Computed values

1. zinc incorporated at one lattice site of the silicon plane that terminates the (112) surface of tetragonal MoSi$_2$: RPBE on rescaled rev-vdW-DF2 geometries (remark: the same calculation in rev-vdW-DF2 missed its lab check on pure metals) E$_f$(Zn_Si) with respect to solid Zn and Si 0.05 eV, energy change on moving the impurity to this site from an equivalent site 4.4 Å below the surface -1.20 eV
2. Ru substituting for one Rh atom 4.5 Å beneath the stepped Rh(211) surface: r2SCAN+rVV10 on rescaled rev-vdW-DF2 geometries (remark: the same calculation in rev-vdW-DF2 missed its lab check on pure metals; the slab may have a lower magnetic state) E$_f$(Ru_Rh) with respect to solid Ru and Rh 0.06 eV
3. F substituting for one Si atom at a depth of 5.1 Å in Si/Ti-terminated Ti$_5$Si$_3$(0001), F moves off-site on relaxation: RPBE on rescaled rev-vdW-DF2 geometries (remark: the same calculation in rev-vdW-DF2 missed its lab check on pure metals; run without spin, though it may be magnetic) E$_{sub}$ (F from HF(g) − ½H$_2$(g), Si to Si(s)) 2.63 eV
4. Ir substituting for one Si atom at a depth of 2.5 Å in Ni/Si-terminated NiSi(111), b < a < c setting, Ir relaxes off-site: RPBE on rescaled rev-vdW-DF2 geometries (remark: the same calculation in rev-vdW-DF2 missed its lab check on pure metals; a whole plane shifted sideways, so it may depend on the slab's size) E$_f$(Ir_Si) with respect to solid Ir and Si 1.05 eV, energy change on moving the impurity to this site from an equivalent site 4.9 Å below the surface -0.85 eV
5. P in place of one Ru atom 2.1 Å below the Ru(0001) surface: rev-vdW-DF2 (remark: this method missed its lab check on pure metals) E$_{form}$(P_Ru) with respect to PH$_3$(g) − 3/2 H$_2$(g) and solid Ru 0.00 eV, energy change on moving the impurity to this site from an equivalent site 4.2 Å below the surface -0.27 eV
6. Mg in place of one Ta atom 4.2 Å below the Si-terminated TaSi2(10-12) surface: r2SCAN+rVV10 on rescaled rev-vdW-DF2 geometries (remark: the same calculation in rev-vdW-DF2 missed its lab check on pure metals) E$_f$(Mg_Ta) with respect to solid Mg and Ta 3.05 eV
7. Sb substituting for one Co atom at a depth of 4.3 Å in Co/Si-terminated CoSi(100): BEEF-vdW on rescaled rev-vdW-DF2 geometries (remark: the same calculation in rev-vdW-DF2 missed its lab check on pure metals; the clean slab may be magnetic; metastable, as a structure with a displaced host atom lies over 1 eV lower) Sb_Co defect formation energy with chemical potentials from gas-phase SbH$_3$ minus 3/2 H$_2$ for Sb and the ferromagnetic elemental solid for Co 4.27 eV
8. single gallium solute atom on a substitutional site 1.8 Å below the (100) surface of iridium: r2SCAN+rVV10 on rescaled rev-vdW-DF2 geometries (remark: the same calculation in rev-vdW-DF2 missed its lab check on pure metals; the real surface reconstructs, unlike this one) E$_{form}$(Ga_Ir) with respect to GaH$_3$(g) − 3/2 H$_2$(g) and solid Ir -2.03 eV, energy change on moving the impurity to this site from an equivalent site 3.8 Å below the surface -0.09 eV
9. Si in place of one Ti atom in the top plane of the Si/Ti-terminated C54-TiSi2(131) surface, shortest axis a, longest axis c: BEEF-vdW on rescaled rev-vdW-DF2 geometries (remark: the same calculation in rev-vdW-DF2 missed its lab check on pure metals) E$_f$(Si_Ti) with respect to solid Si and Ti 1.41 eV, energy change on moving the impurity to this site from an equivalent site 4.6 Å below the surface -2.44 eV
10. substitutional Cl at the Ru site 1.3 Å below the Al-terminated RuAl(100) surface: RPBE on rescaled rev-vdW-DF2 geometries (remark: the same calculation in rev-vdW-DF2 missed its lab check on pure metals; metastable, as the impurity lies over 1 eV lower away from the site) E$_{sub}$ (Cl from HCl(g) − ½H$_2$(g), Ru to Ru(s)) 4.40 eV, energy change on moving the impurity to this site from an equivalent site 4.3 Å below the surface 0.51 eV
11. Zn in place of one Cu atom in the top plane of the Cu(110) surface: r2SCAN+rVV10 on rescaled rev-vdW-DF2 geometries (remark: the same calculation in rev-vdW-DF2 missed its lab check on pure metals) E$_f$(Zn_Cu) with respect to solid Zn and Cu -0.59 eV, energy change on moving the impurity to this site from an equivalent site 3.7 Å below the surface -0.34 eV
12. Ru substituting for one Ti atom at a depth of 1.3 Å in Al-terminated γ-TiAl(110), indexed on the four-atom unit cell: rev-vdW-DF2 (remark: this method missed its lab check on pure metals) E$_f$(Ru_Ti) with respect to solid Ru and Ti -0.41 eV, energy change on moving the impurity to this site from an equivalent site 4.2 Å below the surface -0.44 eV
13. Br_Mo in the first atomic plane of stepped Mo(321), Br moves off-site on relaxation: r2SCAN+rVV10 on rescaled rev-vdW-DF2 geometries (remark: the same calculation in rev-vdW-DF2 missed its lab check on pure metals) E$_{sub}$ (Br from HBr(g) − ½H$_2$(g), Mo to Mo(s)) -2.43 eV, energy change on moving the impurity to this site from an equivalent site 4.0 Å below the surface -6.44 eV
14. Cu in place of one Nb atom 3.3 Å below the Si-terminated NbSi2(10-12) surface: RPBE on rescaled rev-vdW-DF2 geometries (remark: the same calculation in rev-vdW-DF2 missed its lab check on pure metals) E$_f$(Cu_Nb) with respect to solid Cu and Nb 2.69 eV, energy change on moving the impurity to this site from an equivalent site 4.1 Å below the surface -0.55 eV
15. Mg in place of one Rh atom 4.3 Å below the Al/Rh-terminated RhAl(110) surface: RPBE on rescaled rev-vdW-DF2 geometries (remark: the same calculation in rev-vdW-DF2 missed its lab check on pure metals) E$_f$(Mg_Rh) with respect to solid Mg and Rh 2.67 eV
16. Sb in place of one Si atom 4.2 Å below the Ru/Si-terminated CsCl-type RuSi(110) surface: BEEF-vdW on rescaled rev-vdW-DF2 geometries (remark: the same calculation in rev-vdW-DF2 missed its lab check on pure metals) E$_{form}$(Sb_Si) with respect to SbH$_3$(g) − 3/2 H$_2$(g) and solid Si 1.16 eV
17. Ga substituting for one Co atom at a depth of 4.1 Å in Al/Co-terminated CoAl(110): rev-vdW-DF2 (remark: this method missed its lab check on pure metals) Ga_Co defect formation energy with chemical potentials from gas-phase GaH$_3$ minus 3/2 H$_2$ for Ga and the ferromagnetic elemental solid for Co 0.59 eV
18. Si in place of one W atom 1.2 Å below the Si-terminated tetragonal WSi2(112) surface, Si moves off-site on relaxation: RPBE on rescaled rev-vdW-DF2 geometries (remark: the same calculation in rev-vdW-DF2 missed its lab check on pure metals) E$_f$(Si_W) with respect to solid Si and W 2.72 eV, energy change on moving the impurity to this site from an equivalent site 5.1 Å below the surface -0.76 eV